{"formula": "Mg3Cd3Zn4Sn2", "sg": "I4/mmm", "xc": "PET-OMAD-S (machine-learned potential)", "formation energy from the elements [eV/atom]": -0.03}
{"formula": "NaAsSe2", "sg": "R-3m", "xc": "vdW-DF-cx", "remark": "without LO-TO splitting", "highest phonon wavenumber at q = 0 (without LO–TO splitting) [cm-1]": 227}
{"formula": "TiGeSi", "sg": "P4/mmm", "case": "on the lattice of WGeSi", "xc": "HISS+SOC", "D(E) averaged from about 0.2 eV below to about 0.2 eV above E_F [states/eV per atom]": 0.592}
{"formula": "BaSr5Ni2O8", "sg": "C2", "xc": "HSE06", "highest phonon frequency at q = 0 for the cell used in the calculation [cm-1]": 630.5, "maximum atom-resolved spin moment [μB]": 1.512, "mixing enthalpy with respect to R-3c Ba3NiO4 and R-3c Sr3NiO4 [meV atom⁻¹]": 10.89}